Simulation summary

## SiHN(CH3)2 adsorbate on the silicon-terminated (112) face of tetragonal-phase MoSi2
rev-vdW-DF2 results
remark: the surface itself rearranges
shortest N–Si bond length between adsorbate and surface: 1.88 Å
minimum Si-Si bond length between adsorbate and surface: 2.51 Å
shortest Si–Mo bond length between adsorbate and surface: 2.65 Å
C–N bond length in the adsorbate: 1.48 Å
N–Si bond length in the adsorbate: 2.03 Å
Si–H bond length in the adsorbate: 1.50 Å